Computed values

Q: What does MACE-MPA-0+D3(BJ) (machine-learned potential) give for CdGeN₂ in I4̄2d, No. 122?
A: The volume is 13.2 Å³ per atom.

Task: estimate the HSE12 result for Sn₄GeSeTe₄ in R3m, No. 160.
Answer: volume 30.8 Å³ per atom